formula & symmetry & system & theory & remark & result \\
\hline
LiFe$_6$Si$_3$Ge & R3m, No. 160 & - & PET-OMat-S (machine-learned potential) & - & bulk elastic modulus 165 GPa \\
strontium nitride fluoride(11$\bar{2}$0) surface & R$\bar{3}$m, No. 166 & d$_{slab}$ = 5.7 Å & PBE & - & surface energy 1.00 J/m^2 \\
platinum(IV) sulfide & P$\bar{3}$m1, No. 164 & 2D form, 2 layers thick & HSE06 & - & calculated minimum direct energy gap 1.900 eV \\
ordered Zr$_{0.5}$Ti$_{0.5}$S$_2$ & P2$_1$/m, No. 11 & - & HSE06 & - & calculated E$_{gap}$ 1.32 eV \\
NaAgCo$_2$O$_4$(010) surface & C2/m, No. 12 & d$_{slab}$ = 7.2 Å & r2SCAN & - & ionisation energy 3.88 eV \\
galena (PbS) & Fm-3m & (110) surface, 18.8 Å film & PBEsol & - & surface energy 0.49 J/m^2 \\
Sc$_2$AuGaTe$_5$ & P3m1, No. 156 & neutral Sc on the Au site, pure-element reservoirs, 36-atom supercell & PBE & doubtful: it includes the strain energy of another functional's geometry & energy of formation -3.21 eV \\
Ga$_4$Al$_3$BN$_4$As$_4$ & P3m1, No. 156 & Sb replacing As (next to 3 Al and 1 Ga), 1/8 substitution & revPBE & - & electronic density of states near the Fermi level (within about 0.4 eV) 0.155 states/eV per atom \\